## α-cristobalite SiO2(101) with 4.9 single silanols per nm², Sb atom (in C8H23OSb2Si2; bonded to 2 Si and Sb) of the adsorbed product of the step O-Sb(OEt)2* + Sb(SiMe3)3 → O-Sb(OEt)(Sb(SiMe3)2)* + SiMe3(OEt) (earlier: Sb(OEt)3 binds at O-H and loses OEt as EtOH), coverage 0.61 per nm²
r2SCAN ΔSCF on r2SCAN+rVV10 geometries results
remark: not checked against measurements; the product may have lower forms
initial-state part of the Sb 3d5/2 shift (relative to Sb bonded to 3 Si in gaseous Sb(SiMe3)3): 1.16 eV